DFT results

With r2SCAN+rVV10, we obtain for a surface O atom (bonded to Si, and to Cr of the adsorbate; 0.4 Å below the adsorbate-free surface's top heavy atom) beside the adsorbed product of the step O-H* + CrO2Cl2 → O-CrO2Cl* + HCl on α-cristobalite SiO2(101) with 4.9 single silanols per nm² (coverage 0.61 per nm²) (remark: the product may have lower forms) a d(O–Si) of 1.65 angstrom and an O(surface)-Cr(adsorbate) bond distance of 1.71 angstrom.